{"formula": "SiO2(101) (α-cristobalite, single SiOH: 4.9 nm⁻²)", "case": "V atom (in ClH2NOV; bonded to O, N and Cl, and to O of the surface) of the adsorbed product of the step O-VOCl2* + NH3 → O-VOCl(NH2)* + HCl (earlier: VOCl3 binds at O-H and loses Cl as HCl), θ = 0.61 nm⁻²", "xc": "HSE06 ΔSCF on r²SCAN+rVV10 geometries", "remark": "not checked against measurements; the product may have lower forms; less sure, as electrons probably drifted into a level that the hole pulls down; less sure for a transition metal in a compound", "core-level V 2p3/2 binding-energy shift (relative to V bonded to O and 3 Cl in gaseous VOCl3) [eV]": -1.12}
{"formula": "initially bare TiN(100), after 5.6 exchanges per nm² of N for O", "case": "one impact of a neutral 25 eV Ar atom, incidence angle 0°, b = 1.02 Å from the topmost O and b = 1.35 Å from Ti 0.2 Å below the top, T_slab = 0 K, depth below the uppermost host atom, negative above", "xc": "r²SCAN molecular dynamics", "remark": "one trajectory, not a mean", "gain in potential energy (at 1.2 fs) [eV]": -0.03, "gain in potential energy (at 7.1 fs) [eV]": -0.05, "gain in potential energy (at 13 fs) [eV]": 0.12, "gain in potential energy (at 18.9 fs) [eV]": 1.53, "gain in potential energy (at 26.3 fs) [eV]": 8.10, "gain in potential energy (at 31.9 fs) [eV]": 12.15}
{"formula": "m-HfO2", "case": "(Ti(Hf) + N(i)) complex, charge +3, atom: O with 1 N at 1.44 Å and 3 Hf at 2.32 to 2.34 Å, 1.4 Å from the defect", "xc": "r²SCAN ΔSCF", "remark": "such values missed their lab check", "core-level O 1s binding-energy shift (relative to the same site in the perfect crystal) [eV]": 2.67, "core-level O 1s binding-energy shift (relative to the mean over O's sites in the perfect crystal) [eV]": 2.91, "initial-state part of the O 1s shift (relative to the same site in the perfect crystal) [eV]": 2.56, "final-state (screening) part of the O 1s shift (relative to the same site in the perfect crystal) [eV]": 0.11}
{"formula": "SiH3CH3 adsorbed on Si-terminated C54-TiSi2(111) precovered with 5.9 I per nm²", "case": "1.36 nm² cell", "xc": "RPBE//rev-vdW-DF2", "remark": "the same calculation in rev-vdW-DF2 missed its lab check on clean surfaces; the layer has a lower arrangement that the search missed; it binds differently on the clean surface", "change in adsorption energy from the clean surface (positive if weaker) [eV]": 0.15}
{"formula": "reaction Hf(MeCp)2(NH3)* → Hf(MeCp)2* + NH3* on Hf/N-terminated HfN(100)", "xc": "harmonic transition-state theory on rev-vdW-DF2", "remark": "this method missed its lab check on barriers; no saddle, as the path falls straight to the products", "log10 of the forward rate constant in s⁻¹ (200 °C)": 11.9, "log10 of the forward rate constant in s⁻¹ (300 °C)": 12.1, "log10 of the forward rate constant in s⁻¹ (400 °C)": 12.2, "log10 of the backward rate constant in s⁻¹ (300 °C, per site at unit coverages)": 1.5}
{"formula": "reaction IrCp(CO)2* + O* → Ir(cyclo[CCHCHCHCH])(CO)2* + OH* on Ir(111) precovered with 7.4 O per nm²", "case": "simulation cell of 1.61 nm² in the surface plane", "xc": "RPBE//rev-vdW-DF2", "activation barrier from the separately adsorbed reactants [eV]": 1.98}
{"formula": "clean Cu(100)", "case": "Mo atom (bonded to 2 O and 2 Cl, and to Cu of the surface) of intact adsorbed MoO2Cl2, θ = 0.99 nm⁻²", "xc": "r²SCAN+rVV10", "remark": "at best metastable, as a reacted form is lower", "shortest bond length Mo-O [Å]": 1.73, "longest bond length Mo-O [Å]": 1.78, "shortest bond length Mo-Cl [Å]": 2.27, "longest bond length Mo-Cl [Å]": 2.64, "bond length Mo-Cu (to the surface) [Å]": 2.55, "height above the adsorbate-free surface's top heavy atom [Å]": 2.2}
{"formula": "hydroxylated bixbyite In2O3(111) (3.4 bridging OH nm⁻²)", "case": "reaction O-SnI3* + H2O → O-SnI2(OH)* + HI (co-reactant's ligand exchange; following O-H* + SnI4 → O-SnI3* + HI; the grafted Sn is bonded to one O and one OH of the surface), 1.78 nm² slab cell", "xc": "ωB97M-V//r²SCAN+rVV10", "remark": "not checked against measurements", "adsorption energy before reaction (negative if bound) [eV]": -1.06, "reaction energy (from the separated reactants to the separated products) [eV]": 0.78, "reaction energy (from the separated reactants to the adsorbed products, before desorption) [eV]": 0.30, "desorption energy of the gaseous product [eV]": 0.48}